{"compound": "(1 0 0)-oriented NaLiZnO2 surface", "space_group": "C2/m", "system": "10.5 Å thick film", "method": "DFT (PBEsol)", "conduction band minimum below the vacuum level [eV]": 2.23}
{"compound": "Hf2S3Se", "system": "Te substituting for Se in a sheet, 1 in 6", "method": "MS0", "conduction band minimum below the vacuum level [eV]": 5.14}
{"compound": "Ge2Si3", "space_group": "C2/c", "system": "(001) surface, 12.4 Å film, hydrogen-capped", "method": "WC", "conduction band minimum below the vacuum level [eV]": 3.55}
{"compound": "K3NbO2S2", "space_group": "Fmm2", "system": "(110) surface, 17.2 Å film", "method": "hybrid DFT (HSE06)", "conduction band minimum below the vacuum level [eV]": 2.16}